[HSE06, as a correction to r2SCAN] InGa2AlO6 in C2/c, (1 1 0) face (remark: about 0.4 eV more on a face of like energy): HSE06 electron affinity = 4.08 eV, IP (HSE06) = 7.90 eV
[DFT (PBEsol)] LaPt5Ge3 in Cmc2_1: cell volume per atom = 18.1 A^3/atom